Computed values

## SiO₂ (amorphous, 4.1 surface OH per nm²), O atom (in CH3O3S; bonded to S; one of 2 alike) of the adsorbed product of the step OH* + MeSO3H → O3SMe* + H2O, adsorbed at an areal density of 0.69/nm²
PBEsol ΔSCF on r²SCAN+rVV10 geometries results
remark: its lab check passed, but had no case like this; one small patch, and a learned potential made the glass; the surface is metastable, as it has a lower form; the product may have lower forms
O 1s core-electron binding energy (CEBE) from the adsorbate-free substrate's vacuum level on a scale anchored to one measured line: 538.21 eV
oxygen 1s core-electron binding energy shift (ΔCEBE) from the same level in the substrate: 0.05 eV

## hydroxylated monoclinic HfO2(-111), with 2.3 terminal OH and 2.3 bridging OH per nm², surface O atom (bonded to 3 Hf, and to Si of the adsorbate; 1.2 Å below the adsorbate-free surface's top heavy atom) beside reacted SiH3Cl (split into SiH3 (on Hf and O) and Cl (on Hf)), coverage 0.76 per nm²
r²SCAN ΔSCF on r²SCAN+rVV10 geometries results
remark: its lab check passed, but had no case like this; other products may be lower
O 1s core-electron binding energy (CEBE) from the adsorbate-free substrate's vacuum level on a scale anchored to one measured line: 535.75 eV
oxygen 1s core-electron binding energy shift (ΔCEBE) from the same level in the substrate: 0.54 eV
initial-state contribution to the O 1s core-level shift relative to the substrate peak: 0.25 eV
O 1s core-level shift from the substrate line (final-state part only): 0.29 eV